First-principles data

[r2SCAN+rVV10//rev-vdW-DF2] Al(N(CH3)3) adsorbed on Al-terminated θ-CuAl2(001) (remark: the same calculation in rev-vdW-DF2 missed its lab check): E_form using solid Al and CH₄, NH₃ and H₂ gases as references = 2.23 eV
[rev-vdW-DF2] chain-C6 adsorbed on Ru(10-15), chain-C6: a chain of bare carbon atoms (remark: this method missed its lab check): E_f (vs. CH₄(g), H₂(g)) = 7.69 eV
[DFT-HSE06] one F atom replacing one O atom in a-InGaZnO₄ at a reduced density of 5.24 g/cm³, site bonds in the undoped host: Ga–O 1.83 Å, Zn–O 1.98 Å, In–O 2.05 Å, E_F = E_VBM + E_g, atomic references ½F₂ and ½O₂ (remark: a learned potential made the glass; not checked against measurements; one site in one model; includes a lasting rearrangement of the glass): E^f (q = -1) = -0.34 eV
[optB88-vdW//rev-vdW-DF2] cyclo[C(CH2)CHCHCHCHCH] adsorbed on Mo(110) precovered with 9.1 O per nm², 1.75 nm² of surface per periodic cell (remark: the same calculation in rev-vdW-DF2 missed its lab check on clean surfaces): E_f (vs. CH₄(g), H₂(g)) = 5.73 eV
[HISS] interstitial oxygen in amorphous indium gallium zinc oxide (In:Ga:Zn = 3:2:1), at a site where it rests at charge 0 as a peroxide ion, with O bonded to Zn at 2.10 Å, In at 2.13 Å, In at 2.37 Å, and O bonded to Ga at 2.08 Å, In at 2.27 Å, In at 2.58 Å, Fermi level at the conduction band minimum, against ½O2 (remark: a learned potential made the glass; not checked against measurements, and a related check on crystals missed; one site in one model): E^f (q = 0) = 1.02 eV, E^f (q = -2) = -1.40 eV
[r2SCAN+rVV10//rev-vdW-DF2] CHCCHC adsorbate on Ni(111) (remark: the same calculation in rev-vdW-DF2 missed its lab check): E_f (vs. CH₄(g), H₂(g)) = 5.48 eV
[rev-vdW-DF2] atomic H adsorbed on Si-terminated C54-TiSi2(111) precovered with 17.6 Ti per nm², 1.36 nm² of surface per periodic cell (remark: this method missed its lab check on clean surfaces; the program warned about an electronic state): formation energy referenced to gas-phase H₂ = -0.91 eV, shift in adsorption energy vs. the clean surface (positive if weaker) = -0.65 eV
[r2SCAN+rVV10//rev-vdW-DF2] CH3CH(CH3)O adsorbed on Rh(111) (remark: the same calculation in rev-vdW-DF2 missed its lab check; the slab's lower magnetic state isn't used): formation energy w.r.t. CH₄(g) + H₂O(g) + H₂(g) = 1.56 eV
[HISS] one N atom replacing one O atom in amorphous In-Ga-Zn oxide (In:Ga:Zn atomic ratio 2:3:1), Fermi level at E_c, reference states 1/2 N₂ and 1/2 O₂, first shell of the O site before defect formation: Ga 1.86 Å, Zn 2.05 Å, In 2.10 Å, In 2.30 Å (remark: a learned potential made the glass; not checked against measurements, and a related check on crystals missed; one site in one model): E^f (q = +1) = 5.93 eV, E^f (q = -1) = 3.60 eV
[DFT-HSE06] an O vacancy near the interface of amorphous HfO2 on amorphous In3GaZn2O8, 0.1 Å into the amorphous HfO2 from interface 1, at a site bonded to 2 Hf + 1 Zn, Fermi level at the VBM of amorphous In3GaZn2O8, against O2 molecules (remark: one site in one model; not checked against measurements): defect formation energy E_f for q = 0 = 4.98 eV
[DFT-HSE06] STHs (O-O peroxide defect, q = +2) in a-In-Zn-O (In/Zn = 1/2), on atoms within a few Å of an O site at the top of the valence band, originally bonded to Zn at 1.99 Å, In at 2.12 Å, In at 2.41 Å, Zn at 2.49 Å, Fermi level at the conduction band minimum, against the perfect film (remark: a learned potential made the glass; not checked against measurements, and a related check on crystals missed; one site in one model): E^f (q = +2) = 2.58 eV
[HISS] an O vacancy near the interface of Si4O5N2 on Si(001), 1.3 Å into the amorphous Si4O5N2 from interface 2, at a site bonded to 2 Si, Fermi level at the VBM of Si, against O2 molecules (remark: one site in one model; not checked against measurements): defect formation energy E_f for q = +2 = 6.72 eV, defect formation energy E_f for q = +1 = 6.84 eV, defect formation energy E_f for q = 0 = 5.27 eV
[RPBE//rev-vdW-DF2] CH2CHC adsorbed on Si-terminated TaSi2(10-12) (remark: the same calculation in rev-vdW-DF2 missed its lab check; the surface itself rearranges): E_f (vs. CH₄(g), H₂(g)) = 3.73 eV
[DFT-HSE06] O vacancy near the interface of Hf₀.₅Zr₀.₅O₂/SiO₂ on the (001) surface of Si, 3.7 Å into the amorphous Hf0.5Zr0.5O2 from interface 3, the second interface of SiO2 with Hf0.5Zr0.5O2, at a site bonded to 2 Hf + 1 Zr, Fermi level at the VBM of Si, against O2 molecules (remark: one site in one model; a lower structure may be missing; not checked against measurements): defect formation energy E_f for q = +2 = 4.98 eV
[DD-PBE0] amorphous In-Ga-O (In:Ga = 3:1) containing one interstitial O₂ molecule, site beside a cavity, triplet O₂ when q = 0, no metal–O bond at either end, n-type limit with E_F at the CBM, vs. O₂ gas (remark: a learned potential made the glass; not checked against measurements, and a related check on crystals missed; without dispersion; one site in one model): E^f (q = 0) = 1.32 eV, E^f (q = -1) = 0.84 eV, E^f (q = -2) = 0.11 eV
[DFT-HSE06] interstitial oxygen near the interface between amorphous SiO₂ and the underlying amorphous InGaZnO₄, 6.2 Å into the amorphous InGaZnO4 from interface 2, bonded to 1 In + 1 O + 1 Zn at charge +2, bonded to 2 Ga + 1 In + 1 Zn at charge -2, Fermi level at the VBM of amorphous InGaZnO4, against O2 molecules (remark: one site in one model; includes a wider rearrangement of the stack; not converged with the cell's size; its depth differs with its charge; not checked against measurements): defect formation energy E_f for q = -2 = 5.17 eV
[HSE06 (relaxed in HSE06)] (N₂)_i in amorphous In–Ga–Zn–O (In:Ga:Zn = 1:2:1), site: beside a void, form at q = 0: N₂ molecule, metal bonds: none on either N, E_C − E_F = 0 eV, reference: N₂(g) (remark: a learned potential made the glass; not checked against measurements; without dispersion; one site in one model): E^f (q = 0) = 1.32 eV
[DFT-HSE06] interstitial Cl in amorphous In-Zn oxide (In:Zn = 2:1), at a site where it rests at charge -1 as a chloride ion, with Cl bonded to Zn at 2.43 Å, In at 2.55 Å, Fermi level at the conduction band minimum, against ½Cl2 (remark: a learned potential made the glass; not checked against measurements; one site in one model): E^f (q = -1) = -0.30 eV
[optB88-vdW//rev-vdW-DF2] PFO adsorbate on Ir(111) (remark: the same calculation in rev-vdW-DF2 missed its lab check): formation energy with H₂O(g), PH₃(g), HF(g) and H₂(g) as reference species = -2.59 eV
[DD-PBE0] one F atom replacing one O atom in a-In₂O₃, O site initially coordinated by four In (2.15, 2.17, 2.20, 2.33 Å), Fermi level at the CBM, chemical potentials from ½F₂ and ½O₂ (remark: a learned potential made the glass; not checked against measurements; one site in one model): E^f (q = +1) = -0.87 eV
[r2SCAN+rVV10//rev-vdW-DF2] CH3C adsorbed on Si-terminated Mo5Si3(110) (remark: the same calculation in rev-vdW-DF2 missed its lab check): E_f (vs. CH₄(g), H₂(g)) = 1.54 eV
[DFT-HSE06] O-site N in amorphous In-Ga mixed oxide ([In]:[Ga] = 1:1), O site, host d(O–Ga) = 1.89, 1.92, 2.20 Å and d(O–In) = 2.16 Å, E_F = E_CBM, μ = ½E(N₂) and ½E(O₂) (remark: a learned potential made the glass; not checked against measurements, and a related check on crystals missed; one site in one model): E^f (q = -1) = 3.87 eV
[rev-vdW-DF2] AlH2Cp adsorbed on Al-terminated RuAl(100) (remark: this method missed its lab check): formation energy (against AlH2Cp(g)) = -2.49 eV, formation energy relative to Al(s), CH₄(g) and H₂(g) = 4.10 eV
[rev-vdW-DF2] CH₂C* on Al/Ir-terminated IrAl(110) (remark: this method missed its lab check): E_f (vs. CH₄(g), H₂(g)) = 2.31 eV